Simulation summary

Compound; Space group; Method; Reflectivity at 450 nm [%]; Reflectivity at 550 nm [%]; Reflectivity at 633 nm [%]; Reflectivity at 650 nm [%]
orthorhombic SrRhGa4; Cmcm; r2SCAN; 61; 66; 69; 69
tetragonal MgIn2Al; P4mm; r2SCAN; 91; 91; 91; 91
orthorhombic ErAu; Cmcm; r2SCAN; 58; 61; 65; 65
monoclinic Ag2TeS; C2; r2SCAN; 41; 54; 55; 56
hexagonal Zr4Ta3; P6/mmm; r2SCAN; 58; 59; 61; 60
tetragonal Ca2Ni4InAs3; P-4m2; r2SCAN; 31; 47; 55; 55
Ni2Rh2Zn; C2/m; r2SCAN; 65; 69; 70; 70
hexagonal Hf4SnGeN2; P-6m2; r2SCAN; 56; 52; 52; 53